DFT results

formula; space group; system; theory; remark; result
LaLuO₃; P3m1, #156; uniaxial [0001] strain of +2%; DFT-PBEsol; -; "energy relative to the unstrained cell 1.793 meV/atom; uniaxial stress, positive in tension 2.222 GPa"
HfWTi₂O₈; Cmmm, #65; uniaxial [100] strain of -2%; DFT-PBEsol; -; net moment 0.11 μB/atom
FeP₂S₄; Pnma, #62; under 3 GPa pressure; DFT-r2SCAN; doubtful; "lattice constant a 10.43 Å; lattice constant b 3.330 Å; lattice constant c 13.46 Å; density 3.496 g/cm³; mean distance to the nearest neighbour 2.169 Å; mean distance from the P site to its first shell of neighbours 2.622 Å"
GeSi₅N₈; R-3m, #166; +1.6% biaxial strain parallel to (0001); DFT-PBE; -; "energy relative to the unstrained cell 9.651 meV/atom; mean in-plane stress, positive in tension 10.97 GPa"
Li4CoZnIn2; R3m; -0.8% biaxial strain in the (10-10) plane; DFT-PBEsol; -; "lattice constant c 21.57 Å; density 5.273 g/cm³; mean distance to the nearest neighbour 2.623 Å; shortest distance from In to its first shell of neighbours 2.583 Å; longest distance from In to its first shell of neighbours 3.219 Å; strain normal to the (10-10) plane 0.484 %"
ScInN₂; P4/mmm, #123; uniaxial [001] strain of -1.5%; PET-OMat-S+D3(BJ) (machine-learned potential); without LO-TO splitting; top optical phonon 553 cm-1
Cs₂Pb₂Br₃I₃; Pmmm, #47; -; DFT-PBEsol; -; lowest optical phonon at the zone centre (negative if imaginary) -25.24 cm⁻¹
Ga₄Sn₃Pb; I-42m, #121; under 0.5 GPa pressure; DFT-PBEsol; doubtful; density of states within about 0.2 eV of the Fermi level 0.488 states/eV per atom